With r2SCAN+rVV10 with HSE06 band edges, we obtain for hexagonal BN(0001) deposited on SrAu2O4(110) a valence band discontinuity ΔEv (positive if higher in BN) of -0.288 eV and a conduction band discontinuity ΔEc (positive if higher in BN) of 2.10 eV.
With r2SCAN+rVV10 with HSE06 band edges, we obtain for a MoSe2/PdSe2 heterobilayer (remark: this method failed a lab check: barrier for holes) a valence band discontinuity ΔEv (positive if higher in PdSe2) of -0.328 eV.
Calculations on WO3(001) with an Al(100) overlayer with r2SCAN+rVV10 (remark: this method failed a lab check: work of separation) yield a work of separation per unit area of 1.44 J/m².
Calculations on P-3m1 SnS2(0001) on P21/m PbTi3O7(001) with r2SCAN+rVV10 with HSE06 band edges yield a valence band discontinuity ΔEv (positive if higher in SnS2) of -0.888 eV and a conduction band discontinuity ΔEc (positive if higher in SnS2) of -1.89 eV.
With r2SCAN+rVV10, we obtain for InN(0001)B with a TiAl3(101) overlayer, fit 2 (remark: this method failed a lab check: work of separation) a work of separation per unit area of 3.75 J/m².
With DFT (r2SCAN), we obtain for a (103) slab of ZnIn2SnP4 (I-42m) a surface energy γ of 0.85 J/m².
Calculations on Sb2S3(100) deposited on KBr(110) with r2SCAN+rVV10 with HSE06 band edges yield a valence band discontinuity ΔEv (positive if higher in Sb2S3) of 1.31 eV and a conduction band discontinuity ΔEc (positive if higher in Sb2S3) of -2.42 eV.
Calculations on AuSn(10-10) with a Mg(0001) overlayer with r2SCAN+rVV10 yield a work of separation per unit area of 1.52 J/m², a shortest distance across the interface of 2.60 Å and a work function difference (Mg minus AuSn) of -0.488 eV.
Calculations on MgO(100) deposited on BeTe(100), fit 2 with r2SCAN+rVV10 with HSE06 band edges yield a valence band discontinuity ΔEv (positive if higher in MgO) of -3.39 eV and a conduction band discontinuity ΔEc (positive if higher in MgO) of 0.918 eV.
With r2SCAN+rVV10, we obtain for ScZr2Bi (P4/mmm) a calculated density of 7.99 g/cm3, a ΔE vs. competing phases of 151 meV per atom, a cohesive energy per atom of 5.00 eV/atom and a D(EF) of 0.99 per eV per atom.
With r2SCAN+rVV10, we obtain for LaCuO2(01-12) with an AlN(10-10) overlayer a work of separation per unit area of 1.63 J/m², a shortest distance across the interface of 1.79 Å and an interfacial dipole shift of 1.21 eV.
With r2SCAN with HSE06 band edges, we obtain for the GaP(110)–Hf interface (remark: this method failed a lab check: a barrier's change between two contacts on one III–V crystal; this method failed a lab check: a barrier's change between two nitrides or other such compounds on Si or Ge) an n-type SBH of 1.09 eV and a p-type SBH of 1.14 eV.
Calculations on BaS(100) deposited on LiF(100) with r2SCAN+rVV10 with HSE06 band edges yield a valence band discontinuity ΔEv (positive if higher in BaS) of 4.70 eV and a conduction band discontinuity ΔEc (positive if higher in BaS) of -4.08 eV.
Calculations on LuBN2 (R-3c) with DFT (r2SCAN) yield a net spin moment of 0.00 Bohr magnetons per atom.
Calculations on C2/c ZnSiO3(110) on P63mc ZnO(10-10) with r2SCAN+rVV10 with HSE06 band edges yield a valence band discontinuity ΔEv (positive if higher in ZnSiO3) of -1.64 eV and a conduction band discontinuity ΔEc (positive if higher in ZnSiO3) of 1.39 eV.
With DFT (r2SCAN), we obtain for TiTa3Fe4Sb4 (P-43m) a calculated density of 10.44 g/cm3, a ΔE vs. competing phases of 27 meV per atom, a cohesive energy per atom of 4.99 eV/atom and a D(EF) of 0.39 per eV per atom.